Calculated properties

| Crystal | Symmetry | System | Theory | Remark | Result |
|---|---|---|---|---|---|
| IrCoSi2 | Pmc2_1 | (010) face, 12.4 Å film | PBE | - | E_vac − EF 4.7 eV |
| NbRu2Al | P4/mmm | (110) surface, 8.7 Å film | CHGNet 0.3.0 (machine-learned potential) | - | specific surface energy 1.2 J/m² |
| ruthenium diboride | - | slab model of the (100) surface, about 7 Å thick, with Ir for the outermost Ru | LDA | - | density of states within about 0.2 eV of the Fermi energy 0.311 states/eV per atom |
| NbMoS3Se | P3m1 | As atom occupying a Se lattice site, 1 in 4 | LDA | - | density of states within about 0.4 eV of the Fermi energy 0.406 states/eV per atom |
| WMoSe2Te2 | Pm | - | rev-vdW-DF2 | - | cell length a 5.902 angstrom; lattice parameter b 3.418 angstrom; c lattice constant 7.165 angstrom |
| Ag2Cd | Immm | (100) face, 9.1 Å film | PBE | - | specific surface energy 0.8 J/m² |
| Ge3Si6C | Cm | neutral Si vacancy (site 5 of 6), 30-atom cell | PBEsol | - | mean radial displacement of the defect's first coordination shell (positive outward) -0.336 angstrom; largest displacement magnitude among host-lattice atoms 0.556 angstrom |
| WTi3Si4 | Pmm2 | neutral N interstitial defect, under -0.5% of biaxial strain in the (001) plane ({10-10} on the underlying hexagonal axes), 32-atom cell, from the pure elements | PET-OMat-S (machine-learned potential) | - | E_form -0.9 eV |
| Li4BaSe2I2 | P4/mmm | Bi substituting for Se, 1 in 8 | PBE+D4 | - | total magnetization of the cell 1.002 μB; maximum local spin moment 0.342 μB |
| In2AuSb3 | Imm2 | (010) face, 7.0 Å film | r²SCAN+rVV10 | - | specific surface energy 0.6 J/m² |
| InAlZnO4 | R3m | - | PBE | - | V/N 12 Å³ per atom |
| Co2NiSi6 | P-3m1 | (10-10) face, 13.1 Å film | LDA | - | density of states within about 0.2 eV of the Fermi energy 0.369 states/eV per atom |
| Cs2Pt3S2Se2 | Fmm2 | - | MACE-MPA-0+D3(BJ) (machine-learned potential) | - | formation energy -0.7 eV/atom |
| TaMoSe4 | P-6m2 | Bi atom occupying a Se lattice site (next to 3 Ta), 1 in 16 | vdW-DF2 | doubtful: it includes the strain energy of another functional's geometry | energy of substitution 2.3 eV |
| YScInGaN4 | P2/m | - | LDA | - | average high-frequency dielectric constant 9.156; n∞ (orientational average) 3.026 |
| SnGeSeTe | P2_1/m | nanosheet, 1 layer | rev-vdW-DF2 | doubtful | ionisation energy 4.3 eV |